When As1 Ir1 Zr1 (#187) is calculated with GGA-PBEsol, the lowest Γ-point phonon frequency excluding acoustic modes (imaginary reported as negative) is 92.86 cm^-1.
When As1 I5 Pb4 (#12) is calculated with GGA-PBEsol, the lowest Γ-point phonon frequency excluding acoustic modes (imaginary reported as negative) is 22.38 cm^-1.